Computed values

compound; symmetry; method; result
Cr2TaNbC4; P2/m; GGA-PBEsol; "DOS within ~0.2 eV of E_F 0.610 states/eV per atom; spin polarization P close to the Fermi level 36.10 %; modulus of rigidity (Hill average) 183.9 GPa; Hill Young's modulus E_H 455.3 GPa; max. atomic spin moment m_s 1.523 μB; VRH Poisson's ratio 0.238"
CoNi5Cu4; P4/mmm; PET-OMat-S (machine-learned potential); volume 11.1 Å³/atom
Ta8Mg; I4/mmm; PET-OMAD-S (machine-learned potential); volume 17.8 Å³/atom
SiH4; I-43m; rev-vdW-DF2; calculated VBM–CBM gap 6.63 eV